DFT results

[ωB97M-V/SMD//B3LYP-D4] 3rd TS of Si-O scission in SiO2 wet etching (etchant HF, water solvent, cluster model Si(OSiH3)(OH)2-OSiH3), 6 further explicit waters, etchant at 1 mol/L, associative path; at this point: Si-O breaks: Wiberg bond index of the Si–O bond to the leaving group = 0.22, net atomic charge of the silicon centre from intrinsic atomic orbitals = 1.94 e, IAO partial charge of the leaving oxygen atom = -0.88 e
[ωB97M-V/SMD//B3LYP-D4] the intermediate in the aqueous cleavage of the Si-O bond of Si(CH3)3-OSiH3 (a cluster model of a low-k organosilicate) by NH2OH (by its O), 3 further explicit waters, etchant at 1 mol/L, associative path; at this point: adduct: Wiberg bond index of the Si–O bond to the leaving group = 0.50, net atomic charge of the silicon centre from intrinsic atomic orbitals = 1.50 e, IAO partial charge of the leaving oxygen atom = -1.00 e